Relaxed structures from a DFT study of the etch step (*N)Si(OH)3 + H2O(g) → *NH + Si(OH)4(g) (H2O breaking the last Si-N back bond, with a neighbouring group of the surface as the proton's relay; once the site has reacted with 2 H2O) on β-Si3N4(0001) with 6.0 OH and 6.0 NH per nm²

They can include metastable forms, forms that only their symmetry keeps from distorting, and reference structures, such as a clean host or a free molecule. Many lattices were held, and may come from another functional. Learned potentials proposed many of the starting structures, and made any amorphous part.

A slab (42 H, 60 N, 12 O and 45 Si atoms), relaxed in r2SCAN+rVV10 with the first 60 atoms held:
159
Lattice="13.1581 0 0 -6.5791 11.3953 0 0 0 25" pbc="T T F"
H 10.91 0.98 6
H 6.86 1.36 6
H 1.97 1.46 6
H 4.33 4.77 6
H 0.28 5.16 6
H 8.55 5.26 6
H -2.25 8.57 6
H 6.86 8.96 6
H 1.97 9.06 6
H 4.55 1.87 6.36
H -0.66 2.73 6.36
H 9.27 3 6.36
H -2.03 5.66 6.36
H 5.92 6.52 6.36
H 2.69 6.8 6.36
H 4.55 9.46 6.36
H -0.66 10.32 6.36
H -3.89 10.6 6.36
N 8.77 0 7.2
Si 10.49 0.21 7.2
Si 7.73 1.38 7.2
Si 1.52 2.21 7.2
N -0.2 2.39 7.2
N 4.61 2.43 7.2
N 8.75 2.78 7.2
N 2.19 3.8 7.2
Si 3.91 4.01 7.2
Si 1.15 5.18 7.2
Si 8.1 6.01 7.2
N -1.97 6.22 7.2
N 6.38 6.19 7.2
N 2.17 6.58 7.2
N 8.768 7.6 7.2
Si -2.67 7.81 7.2
Si 7.73 8.98 7.2
Si 1.52 9.8 7.2
N -0.2 9.99 7.2
N 4.61 10.02 7.2
N -4.41 10.38 7.2
N 4.39 0 8.65
N 10.98 1.02 8.65
N 1.97 1.37 8.65
N 6.78 1.41 8.65
Si 5.06 1.59 8.65
Si -1.15 2.42 8.65
Si 9.25 3.59 8.65
N -2.19 3.8 8.65
N 4.41 4.82 8.65
N 0.2 5.2 8.65
N 8.55 5.17 8.65
Si -1.52 5.39 8.65
Si 5.43 6.22 8.65
Si 2.67 7.38 8.65
N 4.39 7.6 8.65
N -2.17 8.62 8.65
N 1.97 8.97 8.65
N 6.78 9 8.65
Si 5.06 9.19 8.65
Si -1.15 10.02 8.65
Si -3.91 11.18 8.65
N 8.767 0.009 10.126
Si 10.483 0.191 10.092
Si 7.731 1.401 10.103
Si 1.523 2.209 10.092
N -0.217 2.4 10.101
N 4.624 2.423 10.094
N 8.773 2.793 10.104
N 2.188 3.801 10.15
Si 3.911 4.002 10.108
Si 1.156 5.189 10.117
Si 8.088 6.005 10.1
N -1.941 6.207 10.109
N 6.359 6.179 10.104
N 2.167 6.598 10.099
N -4.379 7.59 10.114
Si -2.66 7.796 10.103
Si 7.742 8.976 10.099
Si 1.499 9.814 10.094
N -0.221 9.997 10.101
N 4.618 10.012 10.102
N -4.382 10.363 10.088
N 2.007 1.327 11.449
Si -1.199 2.399 11.508
N 8.573 5.192 11.539
Si 2.676 7.428 11.542
N 1.945 8.991 11.544
N 6.802 9.01 11.547
N 10.987 0.992 11.557
N 6.786 1.443 11.552
Si 5.056 1.602 11.569
Si 9.242 3.614 11.565
N 4.348 4.821 11.563
N 0.239 5.198 11.601
Si -1.489 5.391 11.579
Si 5.411 6.196 11.57
N 4.39 7.605 11.636
N -2.154 8.591 11.551
Si 5.092 9.18 11.563
Si -1.162 10.005 11.569
Si -3.897 11.162 11.555
N -2.179 3.793 11.687
N -2.179 11.394 11.67
H 2.224 1.885 12.273
H 0.723 2.897 12.931
N 6.437 6.163 12.919
N -4.42 10.313 12.934
Si 10.44 0.21 13.002
Si 7.704 1.375 13.018
N -0.134 2.292 12.953
N 4.511 2.471 12.951
N 8.748 2.736 12.961
Si 8.114 6.016 13.011
N -2.023 6.248 12.972
N 2.207 6.597 12.963
Si -2.699 7.838 13.023
Si 7.724 8.945 13.03
Si 1.529 9.813 13.016
N -0.168 10.008 12.977
N 4.559 10.046 12.966
H 0.291 1.368 13.102
Si 3.861 4.06 13.052
Si 1.169 5.243 13.095
N 8.773 7.591 13.142
N 8.75 0.008 13.154
N 2.16 3.879 13.451
H 4.004 1.857 13.599
H 9.502 2.687 13.644
H -2.511 5.628 13.622
H 3.026 6.473 13.561
H 4.113 9.406 13.627
H -0.483 10.717 13.642
H -3.815 10.452 13.736
H -0.598 2.507 13.843
H 5.933 6.202 13.801
H -0.65 5.949 14.09
O 10.985 1.147 14.247
H 1.928 8.038 14.213
O 6.738 1.332 14.33
H 5.981 1.944 14.297
H 8.368 4.26 14.289
O 4.418 5.01 14.279
O 8.64 5.19 14.322
O 0.129 5.404 14.346
O -2.214 8.663 14.34
H -1.3 8.98 14.257
O 2.071 8.997 14.323
H 6.063 9.608 14.276
O 2.048 1.542 14.364
O 6.774 8.955 14.351
H 2.079 0.841 15.023
H 3.775 5.014 15.036
H 10.756 0.868 15.139
Si 2.092 3.099 15.167
O 0.537 2.864 15.743
H 1.612 5.287 15.822
O 3.521 2.596 15.895
O 2.34 4.67 15.957
H 0.227 3.598 16.28
H 3.841 3.231 16.543

A slab (42 H, 60 N, 12 O and 45 Si atoms), relaxed in r2SCAN+rVV10 with the first 60 atoms held:
159
Lattice="13.1581 0 0 -6.5791 11.3953 0 0 0 25" pbc="T T F"
H 10.91 0.98 6
H 6.86 1.36 6
H 1.97 1.46 6
H 4.33 4.77 6
H 0.28 5.16 6
H 8.55 5.26 6
H -2.25 8.57 6
H 6.86 8.96 6
H 1.97 9.06 6
H 4.55 1.87 6.36
H -0.66 2.73 6.36
H 9.27 3 6.36
H -2.03 5.66 6.36
H 5.92 6.52 6.36
H 2.69 6.8 6.36
H 4.55 9.46 6.36
H -0.66 10.32 6.36
H -3.89 10.6 6.36
N 8.77 0 7.2
Si 10.49 0.21 7.2
Si 7.73 1.38 7.2
Si 1.52 2.21 7.2
N -0.2 2.39 7.2
N 4.61 2.43 7.2
N 8.75 2.78 7.2
N 2.19 3.8 7.2
Si 3.91 4.01 7.2
Si 1.15 5.18 7.2
Si 8.1 6.01 7.2
N -1.97 6.22 7.2
N 6.38 6.19 7.2
N 2.17 6.58 7.2
N 8.768 7.6 7.2
Si -2.67 7.81 7.2
Si 7.73 8.98 7.2
Si 1.52 9.8 7.2
N -0.2 9.99 7.2
N 4.61 10.02 7.2
N -4.41 10.38 7.2
N 4.39 0 8.65
N 10.98 1.02 8.65
N 1.97 1.37 8.65
N 6.78 1.41 8.65
Si 5.06 1.59 8.65
Si -1.15 2.42 8.65
Si 9.25 3.59 8.65
N -2.19 3.8 8.65
N 4.41 4.82 8.65
N 0.2 5.2 8.65
N 8.55 5.17 8.65
Si -1.52 5.39 8.65
Si 5.43 6.22 8.65
Si 2.67 7.38 8.65
N 4.39 7.6 8.65
N -2.17 8.62 8.65
N 1.97 8.97 8.65
N 6.78 9 8.65
Si 5.06 9.19 8.65
Si -1.15 10.02 8.65
Si -3.91 11.18 8.65
N 8.766 0.01 10.124
Si 10.487 0.201 10.098
Si 7.731 1.401 10.101
Si 1.496 2.197 10.108
N -0.227 2.407 10.101
N 4.618 2.42 10.095
N 8.763 2.795 10.1
Si 3.907 3.998 10.104
Si 1.156 5.191 10.115
Si 8.092 6.003 10.098
N -1.946 6.213 10.103
N 6.364 6.187 10.099
N 2.18 6.592 10.1
N -4.379 7.586 10.118
Si -2.66 7.799 10.101
Si 7.745 8.97 10.094
Si 1.504 9.817 10.092
N -0.217 9.993 10.099
N 4.617 10.014 10.1
N -4.354 10.333 10.074
N 2.184 3.796 10.183
N 1.981 1.272 11.439
N 8.561 5.188 11.54
Si 2.684 7.432 11.537
N 1.947 8.988 11.542
N 6.81 9.02 11.547
Si -3.883 11.133 11.54
N 10.982 1.002 11.554
N 6.784 1.447 11.552
Si 5.055 1.593 11.563
Si -1.17 2.41 11.563
Si 9.247 3.612 11.557
N 4.376 4.827 11.552
N 0.231 5.246 11.594
Si -1.509 5.388 11.569
Si 5.425 6.217 11.561
N 4.396 7.612 11.639
N -2.149 8.587 11.554
Si 5.097 9.194 11.562
Si -1.151 9.996 11.568
N -2.191 3.805 11.653
N -2.17 11.385 11.667
H 1.866 1.62 12.383
N -0.184 2.458 12.949
N 4.507 2.471 12.947
H 1.708 3.164 12.935
N 6.441 6.182 12.916
N -4.4 10.315 12.943
Si 10.457 0.225 13.004
Si 7.712 1.374 13.013
N 8.752 2.74 12.963
Si 3.944 4.076 13.036
Si 8.119 6.017 13.009
N -2.021 6.24 12.98
N 2.216 6.592 12.962
Si -2.692 7.833 13.025
Si 7.732 8.952 13.029
Si 1.54 9.82 13.013
N -0.161 10.001 12.979
N 4.565 10.052 12.963
N 8.756 0.011 13.142
Si 1.117 5.298 13.079
N -4.38 7.593 13.148
H 0.204 1.59 13.302
N 2.185 3.907 13.457
H 3.971 1.869 13.582
H 9.528 2.659 13.62
H -2.537 5.619 13.609
H 3.027 6.475 13.569
H 4.126 9.416 13.63
H -0.471 10.72 13.635
H -3.736 10.383 13.71
H -0.618 2.899 13.755
H 5.959 6.35 13.792
H -0.678 5.934 14.122
H 8.412 4.242 14.242
H 1.924 8.05 14.227
H -1.289 8.988 14.238
O 10.948 1.114 14.3
O 6.743 1.322 14.326
H 5.987 1.932 14.301
O 4.411 5.032 14.276
O 8.639 5.184 14.317
O -2.2 8.664 14.338
O 2.08 9.005 14.324
O 6.774 8.959 14.346
H 6.07 9.62 14.269
O 2.109 1.627 14.394
O 0.137 5.433 14.371
H 1.998 0.864 14.969
H 3.765 5.036 15.031
H 10.567 0.837 15.14
Si 2.137 3.108 15.296
H 1.6 5.301 15.789
O 2.364 4.726 15.926
O 3.585 2.646 15.981
O 0.643 2.831 15.95
H 3.923 3.284 16.616
H 0.345 3.519 16.551

A slab (42 H, 60 N, 12 O and 45 Si atoms), relaxed in r2SCAN+rVV10 with the first 60 atoms held:
159
Lattice="13.1581 0 0 -6.5791 11.3953 0 0 0 25" pbc="T T F"
H 10.91 0.98 6
H 6.86 1.36 6
H 1.97 1.46 6
H 4.33 4.77 6
H 0.28 5.16 6
H 8.55 5.26 6
H -2.25 8.57 6
H 6.86 8.96 6
H 1.97 9.06 6
H 4.55 1.87 6.36
H -0.66 2.73 6.36
H 9.27 3 6.36
H -2.03 5.66 6.36
H 5.92 6.52 6.36
H 2.69 6.8 6.36
H 4.55 9.46 6.36
H -0.66 10.32 6.36
H -3.89 10.6 6.36
N 8.77 0 7.2
Si 10.49 0.21 7.2
Si 7.73 1.38 7.2
Si 1.52 2.21 7.2
N -0.2 2.39 7.2
N 4.61 2.43 7.2
N 8.75 2.78 7.2
N 2.19 3.8 7.2
Si 3.91 4.01 7.2
Si 1.15 5.18 7.2
Si 8.1 6.01 7.2
N -1.97 6.22 7.2
N 6.38 6.19 7.2
N 2.17 6.58 7.2
N 8.768 7.6 7.2
Si -2.67 7.81 7.2
Si 7.73 8.98 7.2
Si 1.52 9.8 7.2
N -0.2 9.99 7.2
N 4.61 10.02 7.2
N -4.41 10.38 7.2
N 4.39 0 8.65
N 10.98 1.02 8.65
N 1.97 1.37 8.65
N 6.78 1.41 8.65
Si 5.06 1.59 8.65
Si -1.15 2.42 8.65
Si 9.25 3.59 8.65
N -2.19 3.8 8.65
N 4.41 4.82 8.65
N 0.2 5.2 8.65
N 8.55 5.17 8.65
Si -1.52 5.39 8.65
Si 5.43 6.22 8.65
Si 2.67 7.38 8.65
N 4.39 7.6 8.65
N -2.17 8.62 8.65
N 1.97 8.97 8.65
N 6.78 9 8.65
Si 5.06 9.19 8.65
Si -1.15 10.02 8.65
Si -3.91 11.18 8.65
N 8.767 0.006 10.124
Si 10.488 0.199 10.099
Si 7.736 1.399 10.099
Si 1.504 2.213 10.089
N -0.222 2.395 10.104
N 4.625 2.419 10.1
N 8.767 2.795 10.102
N 2.19 3.802 10.146
Si 3.913 4.002 10.111
Si 1.156 5.19 10.107
Si 8.093 6.005 10.098
N -1.961 6.206 10.102
N 6.366 6.188 10.1
N 2.182 6.591 10.098
N -4.381 7.593 10.118
Si -2.663 7.795 10.1
Si 7.741 8.977 10.099
Si 1.505 9.812 10.094
N -0.217 9.993 10.1
N 4.617 10.011 10.102
N -4.379 10.361 10.09
N 2.02 1.322 11.437
N 8.574 5.191 11.539
Si 2.678 7.417 11.545
N 1.948 8.982 11.544
N 10.976 1 11.557
N 6.791 1.436 11.551
Si 5.064 1.581 11.56
Si -1.149 2.397 11.577
Si 9.257 3.61 11.559
N 4.397 4.808 11.571
N 0.218 5.246 11.566
Si -1.506 5.384 11.567
Si 5.427 6.204 11.566
N 4.392 7.6 11.645
N -2.149 8.583 11.553
N 6.807 9.02 11.552
Si 5.092 9.182 11.563
Si -1.152 9.991 11.566
Si -3.891 11.158 11.553
N -2.177 3.791 11.679
N -2.173 11.378 11.676
H 2.231 1.941 12.208
N 6.45 6.191 12.917
Si 10.457 0.215 13.002
Si 7.722 1.367 13.008
N -0.154 2.355 12.973
N 4.513 2.436 12.959
N 8.753 2.738 12.962
Si 1.14 5.213 13.032
Si 8.126 6.025 13.005
N -2.015 6.237 12.984
N 2.187 6.577 12.965
Si -2.684 7.83 13.026
Si 7.728 8.958 13.033
Si 1.54 9.808 13.014
N -0.161 10 12.976
N 4.566 10.045 12.965
N -4.425 10.347 12.961
H 0.322 1.465 13.092
Si 3.922 4.045 13.053
N -4.374 7.605 13.147
N 8.757 0 13.155
N 2.23 3.946 13.316
H 1.771 3.069 13.525
H 4.064 1.834 13.646
H 9.526 2.665 13.622
H -2.541 5.617 13.605
H 2.989 6.447 13.582
H 4.133 9.41 13.636
H -0.469 10.723 13.627
H -3.753 10.389 13.723
H -0.676 2.53 13.825
H 5.964 6.308 13.8
H -0.67 5.806 14.127
H 6.015 1.986 14.232
H 8.411 4.252 14.24
H 1.918 8.018 14.174
H -1.28 8.988 14.225
O 10.932 1.091 14.323
O 6.741 1.344 14.319
O 4.513 4.911 14.317
O 8.647 5.191 14.315
O 0.142 5.288 14.338
O -2.196 8.676 14.333
O 2.066 8.974 14.319
H 6.079 9.622 14.29
O 6.776 8.952 14.355
H 10.459 0.848 15.126
H 4.016 4.738 15.142
H 0.309 4.031 15.476
O 2.867 1.985 15.584
H 3.021 1.129 15.996
O 0.494 3.292 16.099
O 2.925 4.379 16.531
Si 2.014 3.005 16.551
H 2.499 5.17 16.875
O 1.98 2.304 18.021
H 1.134 2.308 18.475

A slab (42 H, 60 N, 12 O and 45 Si atoms), relaxed in r2SCAN+rVV10 with the first 60 atoms held:
159
Lattice="13.1581 0 0 -6.5791 11.3953 0 0 0 25" pbc="T T F"
H 10.91 0.98 6
H 6.86 1.36 6
H 1.97 1.46 6
H 4.33 4.77 6
H 0.28 5.16 6
H 8.55 5.26 6
H -2.25 8.57 6
H 6.86 8.96 6
H 1.97 9.06 6
H 4.55 1.87 6.36
H -0.66 2.73 6.36
H 9.27 3 6.36
H -2.03 5.66 6.36
H 5.92 6.52 6.36
H 2.69 6.8 6.36
H 4.55 9.46 6.36
H -0.66 10.32 6.36
H -3.89 10.6 6.36
N 8.77 0 7.2
Si 10.49 0.21 7.2
Si 7.73 1.38 7.2
Si 1.52 2.21 7.2
N -0.2 2.39 7.2
N 4.61 2.43 7.2
N 8.75 2.78 7.2
N 2.19 3.8 7.2
Si 3.91 4.01 7.2
Si 1.15 5.18 7.2
Si 8.1 6.01 7.2
N -1.97 6.22 7.2
N 6.38 6.19 7.2
N 2.17 6.58 7.2
N 8.768 7.6 7.2
Si -2.67 7.81 7.2
Si 7.73 8.98 7.2
Si 1.52 9.8 7.2
N -0.2 9.99 7.2
N 4.61 10.02 7.2
N -4.41 10.38 7.2
N 4.39 0 8.65
N 10.98 1.02 8.65
N 1.97 1.37 8.65
N 6.78 1.41 8.65
Si 5.06 1.59 8.65
Si -1.15 2.42 8.65
Si 9.25 3.59 8.65
N -2.19 3.8 8.65
N 4.41 4.82 8.65
N 0.2 5.2 8.65
N 8.55 5.17 8.65
Si -1.52 5.39 8.65
Si 5.43 6.22 8.65
Si 2.67 7.38 8.65
N 4.39 7.6 8.65
N -2.17 8.62 8.65
N 1.97 8.97 8.65
N 6.78 9 8.65
Si 5.06 9.19 8.65
Si -1.15 10.02 8.65
Si -3.91 11.18 8.65
N 8.765 0.007 10.12
Si 10.485 0.196 10.097
Si 7.736 1.4 10.1
Si 1.504 2.208 10.097
N -0.222 2.397 10.1
N 4.628 2.422 10.098
N 8.768 2.796 10.103
Si 3.914 4 10.111
Si 1.157 5.185 10.114
Si 8.094 6.005 10.098
N -1.937 6.212 10.108
N 6.364 6.18 10.098
N 2.174 6.59 10.096
N -4.378 7.594 10.119
Si -2.657 7.797 10.104
Si 7.743 8.981 10.098
Si 1.501 9.815 10.093
N -0.22 9.996 10.1
N 4.611 10.008 10.096
N -4.383 10.371 10.094
N 2.193 3.799 10.167
N 2.006 1.337 11.464
N 8.573 5.191 11.539
Si 2.676 7.425 11.534
N 1.942 8.984 11.542
N 6.801 9.019 11.546
Si 5.085 9.178 11.549
N 10.99 0.977 11.552
N 6.795 1.445 11.554
Si 5.07 1.589 11.56
Si -1.177 2.391 11.553
Si 9.254 3.61 11.563
N 4.377 4.812 11.576
N 0.247 5.208 11.599
Si -1.49 5.38 11.571
Si 5.424 6.21 11.559
N 4.388 7.599 11.623
N -2.148 8.589 11.554
Si -1.157 10.002 11.568
Si -3.896 11.171 11.561
N -2.181 3.796 11.661
N -2.176 11.391 11.668
H 2.206 1.947 12.251
N 6.456 6.229 12.898
N 2.224 6.568 12.948
N -4.415 10.327 12.945
Si 10.467 0.206 13.029
Si 7.731 1.365 13.016
N -0.31 2.323 13.024
N 4.5 2.442 12.957
N 8.765 2.734 12.966
Si 8.127 6.027 13.004
N -2.017 6.241 12.975
Si -2.683 7.84 13.029
Si 7.733 8.955 13.019
Si 1.533 9.816 13.014
N -0.165 10.012 12.976
N 4.55 10.009 12.969
H 0.505 1.728 13.109
Si 3.937 4.063 13.068
Si 1.177 5.228 13.08
N 2.187 11.394 13.146
N -4.372 7.605 13.157
H 3.992 1.798 13.567
H 9.528 2.65 13.64
H -0.241 3.145 13.604
N 2.24 3.939 13.559
H -2.534 5.622 13.605
H 3.017 6.491 13.583
H 4.032 9.381 13.587
H -0.472 10.731 13.634
H 5.967 6.294 13.784
H -3.825 10.484 13.757
H -0.673 5.913 14.043
H 5.909 9.487 14.047
H 11.758 1.582 14.052
H 5.981 1.951 14.197
H 8.412 4.247 14.244
H 1.875 8.035 14.236
H -1.279 8.991 14.248
O 10.962 1.042 14.338
O 6.731 1.339 14.308
O 4.613 4.948 14.276
O 8.632 5.191 14.315
O 0.121 5.389 14.325
O -2.188 8.661 14.344
O 2.065 8.985 14.317
O 6.733 9.018 14.319
O 2.263 1.461 14.738
Si 2.01 3.034 15.03
H 1.58 0.835 15.137
H 4.272 4.661 15.144
H 6.984 10.464 15.444
H 0.167 4.075 15.625
H 12.709 0.337 15.677
O 0.547 3.185 15.712
O -6.144 11.365 15.821
O 3.195 3.596 16.039
H 3.329 3.114 16.86

A slab (42 H, 60 N, 12 O and 45 Si atoms), relaxed in r2SCAN+rVV10 with the first 60 atoms held:
159
Lattice="13.1581 0 0 -6.5791 11.3953 0 0 0 25" pbc="T T F"
H 10.91 0.98 6
H 6.86 1.36 6
H 1.97 1.46 6
H 4.33 4.77 6
H 0.28 5.16 6
H 8.55 5.26 6
H -2.25 8.57 6
H 6.86 8.96 6
H 1.97 9.06 6
H 4.55 1.87 6.36
H -0.66 2.73 6.36
H 9.27 3 6.36
H -2.03 5.66 6.36
H 5.92 6.52 6.36
H 2.69 6.8 6.36
H 4.55 9.46 6.36
H -0.66 10.32 6.36
H -3.89 10.6 6.36
N 8.77 0 7.2
Si 10.49 0.21 7.2
Si 7.73 1.38 7.2
Si 1.52 2.21 7.2
N -0.2 2.39 7.2
N 4.61 2.43 7.2
N 8.75 2.78 7.2
N 2.19 3.8 7.2
Si 3.91 4.01 7.2
Si 1.15 5.18 7.2
Si 8.1 6.01 7.2
N -1.97 6.22 7.2
N 6.38 6.19 7.2
N 2.17 6.58 7.2
N 8.768 7.6 7.2
Si -2.67 7.81 7.2
Si 7.73 8.98 7.2
Si 1.52 9.8 7.2
N -0.2 9.99 7.2
N 4.61 10.02 7.2
N -4.41 10.38 7.2
N 4.39 0 8.65
N 10.98 1.02 8.65
N 1.97 1.37 8.65
N 6.78 1.41 8.65
Si 5.06 1.59 8.65
Si -1.15 2.42 8.65
Si 9.25 3.59 8.65
N -2.19 3.8 8.65
N 4.41 4.82 8.65
N 0.2 5.2 8.65
N 8.55 5.17 8.65
Si -1.52 5.39 8.65
Si 5.43 6.22 8.65
Si 2.67 7.38 8.65
N 4.39 7.6 8.65
N -2.17 8.62 8.65
N 1.97 8.97 8.65
N 6.78 9 8.65
Si 5.06 9.19 8.65
Si -1.15 10.02 8.65
Si -3.91 11.18 8.65
N 8.763 0.005 10.12
Si 10.483 0.194 10.093
Si 7.734 1.398 10.1
Si 1.506 2.208 10.097
N -0.221 2.4 10.099
N 4.624 2.42 10.098
N 8.764 2.794 10.1
Si 3.915 4.001 10.112
Si 1.161 5.188 10.114
Si 8.092 6.006 10.096
N -1.934 6.214 10.107
N 6.363 6.176 10.097
N 2.178 6.592 10.099
N -4.374 7.59 10.108
Si -2.656 7.798 10.102
Si 7.743 8.974 10.1
Si 1.5 9.812 10.096
N -0.221 10.001 10.099
N 4.619 10.012 10.099
N -4.387 10.371 10.096
N 2.194 3.798 10.17
N 10.963 1.002 11.539
N 1.998 1.336 11.469
Si -1.192 2.399 11.535
N 8.568 5.188 11.534
Si 2.685 7.432 11.539
N 1.94 8.984 11.546
N 6.811 8.995 11.547
N 6.789 1.445 11.554
Si 5.064 1.585 11.558
Si 9.247 3.611 11.558
N 4.379 4.812 11.579
N 0.249 5.204 11.601
Si -1.488 5.384 11.569
Si 5.426 6.216 11.562
N 4.396 7.605 11.627
N -2.143 8.591 11.55
Si 5.1 9.189 11.563
Si -1.154 10.004 11.569
Si -3.91 11.163 11.57
N -2.187 3.804 11.655
N -2.186 11.388 11.679
H 2.237 1.956 12.238
N 6.462 6.233 12.899
N 2.231 6.564 12.949
N 4.567 10.061 12.928
Si 10.455 0.211 13.009
Si 7.722 1.371 13.017
N -0.333 2.334 13.024
N 4.491 2.441 12.956
N 8.758 2.739 12.963
Si 8.132 6.027 12.996
N -2.002 6.24 12.981
Si -2.677 7.838 13.022
Si 7.723 8.939 13.035
Si 1.548 9.815 13.024
N -0.157 10.017 12.971
N -4.444 10.333 12.963
H 0.505 1.766 13.059
Si 3.936 4.066 13.07
Si 1.18 5.232 13.08
N -4.357 7.595 13.12
N 8.758 0.01 13.157
H -0.225 3.194 13.542
H 3.999 1.789 13.567
H 9.518 2.659 13.639
N 2.234 3.931 13.569
H -2.54 5.624 13.597
H 3.018 6.505 13.594
H -0.468 10.731 13.631
H 5.985 6.376 13.782
H 4.476 9.476 13.753
H -3.824 10.457 13.759
H 11.747 1.648 13.958
H -0.685 5.902 14.022
H 5.977 1.976 14.187
H 8.412 4.252 14.24
H -1.275 8.997 14.227
O 10.976 1.072 14.309
O 6.722 1.36 14.311
O 4.612 4.952 14.276
O 8.644 5.193 14.309
O 0.116 5.386 14.319
H 1.856 8.041 14.259
O -2.184 8.666 14.335
O 2.036 8.99 14.344
O 6.778 8.883 14.356
O 2.156 1.415 14.768
H 6.632 9.738 14.806
H 1.385 0.848 14.994
Si 2.004 3.016 15.031
H 4.309 4.63 15.144
H 12.237 0.33 15.234
H 0.199 4.135 15.588
O 6.509 11.346 15.57
O 0.589 3.261 15.775
O 3.287 3.439 15.986
H 13.033 0 16.53
H 3.496 2.845 16.712

A slab (42 H, 60 N, 12 O and 45 Si atoms), relaxed in r2SCAN+rVV10 with the first 60 atoms held:
159
Lattice="13.1581 0 0 -6.5791 11.3953 0 0 0 25" pbc="T T F"
H 10.91 0.98 6
H 6.86 1.36 6
H 1.97 1.46 6
H 4.33 4.77 6
H 0.28 5.16 6
H 8.55 5.26 6
H -2.25 8.57 6
H 6.86 8.96 6
H 1.97 9.06 6
H 4.55 1.87 6.36
H -0.66 2.73 6.36
H 9.27 3 6.36
H -2.03 5.66 6.36
H 5.92 6.52 6.36
H 2.69 6.8 6.36
H 4.55 9.46 6.36
H -0.66 10.32 6.36
H -3.89 10.6 6.36
N 8.77 0 7.2
Si 10.49 0.21 7.2
Si 7.73 1.38 7.2
Si 1.52 2.21 7.2
N -0.2 2.39 7.2
N 4.61 2.43 7.2
N 8.75 2.78 7.2
N 2.19 3.8 7.2
Si 3.91 4.01 7.2
Si 1.15 5.18 7.2
Si 8.1 6.01 7.2
N -1.97 6.22 7.2
N 6.38 6.19 7.2
N 2.17 6.58 7.2
N 8.768 7.6 7.2
Si -2.67 7.81 7.2
Si 7.73 8.98 7.2
Si 1.52 9.8 7.2
N -0.2 9.99 7.2
N 4.61 10.02 7.2
N -4.41 10.38 7.2
N 4.39 0 8.65
N 10.98 1.02 8.65
N 1.97 1.37 8.65
N 6.78 1.41 8.65
Si 5.06 1.59 8.65
Si -1.15 2.42 8.65
Si 9.25 3.59 8.65
N -2.19 3.8 8.65
N 4.41 4.82 8.65
N 0.2 5.2 8.65
N 8.55 5.17 8.65
Si -1.52 5.39 8.65
Si 5.43 6.22 8.65
Si 2.67 7.38 8.65
N 4.39 7.6 8.65
N -2.17 8.62 8.65
N 1.97 8.97 8.65
N 6.78 9 8.65
Si 5.06 9.19 8.65
Si -1.15 10.02 8.65
Si -3.91 11.18 8.65
N 8.764 0.006 10.125
Si 10.483 0.199 10.096
Si 7.734 1.4 10.098
Si 1.503 2.209 10.099
N -0.224 2.392 10.1
N 4.629 2.422 10.098
N 8.768 2.793 10.1
Si 3.912 4 10.113
Si 1.156 5.186 10.114
Si 8.093 6.005 10.098
N -1.942 6.208 10.108
N 6.364 6.183 10.098
N 2.175 6.591 10.094
N -4.378 7.593 10.12
Si -2.656 7.794 10.103
Si 7.745 8.981 10.096
Si 1.501 9.812 10.093
N -0.22 9.995 10.101
N 4.612 10.011 10.097
N -4.379 10.368 10.093
N 2.192 3.8 10.164
N 2.012 1.335 11.458
N 8.573 5.19 11.538
Si 2.67 7.415 11.538
N 1.944 8.983 11.543
N 6.802 9.018 11.544
Si 5.087 9.172 11.544
N 10.98 0.986 11.559
N 6.792 1.441 11.552
Si 5.063 1.588 11.561
Si -1.157 2.393 11.568
Si 9.258 3.612 11.555
N 4.382 4.81 11.578
N 0.243 5.215 11.591
Si -1.488 5.375 11.572
Si 5.422 6.209 11.56
N 4.384 7.599 11.626
N -2.147 8.586 11.554
Si -1.159 9.999 11.566
Si -3.897 11.172 11.56
N -2.179 3.79 11.666
N -2.176 11.387 11.668
H 2.098 1.925 12.281
N 6.455 6.235 12.898
N 2.208 6.555 12.944
N -4.421 10.33 12.946
Si 10.465 0.199 13.001
Si 7.726 1.366 13.008
N -0.184 2.38 12.954
N 4.513 2.437 12.964
N 8.767 2.729 12.956
Si 8.124 6.027 13.001
N -2.019 6.237 12.974
Si -2.681 7.834 13.028
Si 7.735 8.951 13.017
Si 1.529 9.808 13.012
N -0.166 10.011 12.976
N 4.557 10.012 12.968
H 0.37 1.548 13.116
Si 3.946 4.06 13.074
Si 1.163 5.195 13.078
N -4.371 7.602 13.155
N 2.185 11.392 13.158
H 3.976 1.8 13.558
H 9.533 2.683 13.625
N 2.26 3.944 13.555
H -2.525 5.617 13.61
H 3.001 6.471 13.579
H 4.029 9.383 13.578
H -0.478 10.725 13.636
H -0.652 2.63 13.815
H 5.963 6.264 13.785
H -3.826 10.483 13.755
H 5.904 9.458 14.045
H -0.661 5.918 14.057
H 5.976 1.938 14.192
H 8.374 4.249 14.243
H 1.892 8.026 14.224
O 6.744 1.347 14.313
O 4.638 4.928 14.289
O 8.619 5.186 14.315
O 0.131 5.397 14.337
O -2.191 8.657 14.344
H -1.279 8.979 14.254
O 2.07 8.98 14.315
O 6.735 9.008 14.319
O 10.957 1.013 14.368
O 2.317 1.464 14.758
Si 1.988 3.033 15.007
H 1.616 0.836 15.112
H 10.353 0.846 15.102
H 4.257 4.656 15.148
H 12.729 0.446 15.334
H 6.948 10.513 15.36
H 0.125 4.037 15.51
O 0.369 0.033 15.7
O 0.514 3.158 15.675
O 3.135 3.641 16.044
H 3.239 3.181 16.882
